Formula; Space group; Case; Method; Result
MnRhAsO; Pmmn; ↑↓↑↓ spin order; GGA-PBEsol; mean distance to the nearest neighbour 2.205 Å
CaSb₄; P2₁/c; -; r²SCAN; "shear modulus (Hill average) 12.56 GPa; Young's modulus (Hill average) 33.09 GPa; Poisson's ratio (Hill average) 0.317; longitudinal speed of sound in a polycrystal 3.132 km/s; transverse speed of sound in a polycrystal 1.621 km/s"